Computed values

compound  space group  theory  N(E_F) [per eV per atom]
ScMgSb  P4/nmm  r2SCAN  0.51
Ti2Se3  Cc  r2SCAN  0.41
Nb3C2As  P63/mmc  r2SCAN  0.63
Sr3TiTaO7  Imm2  r²SCAN+U  0.11